Simulation summary

* TaC (tantalum carbide) (space group Fm-3m, cubic), tensile loading in the [110] direction, uniaxial stress state: DFT-r2SCAN bond distance r_Ta–C (bond with the largest elongation, ε_tensile = 0%) 2.231 Å, bond distance r_Ta–C (bond with the largest elongation, ε_tensile = 1%) 2.238 Å, bond distance r_Ta–C (bond with the largest elongation, ε_tensile = 2.5%) 2.249 Å, bond distance r_Ta–C (bond with the largest elongation, ε_tensile = 5%) 2.269 Å, bond distance r_Ta–C (bond with the largest elongation, ε_tensile = 7.5%) 2.290 Å